Simulation summary

Task: estimate the GGA-PBE result for a (010)-oriented orthorhombic zinc monoantimonide surface (space group Pbca, orthorhombic) (7.8 Å thin film).
Answer: electron affinity 4.3 eV

Q: What does GGA-PBEsol give for a (11-20)-oriented trigonal AlYN2 surface (space group P3m1, trigonal) (8.6 Å thin film)?
A: The electron affinity is 2.1 eV.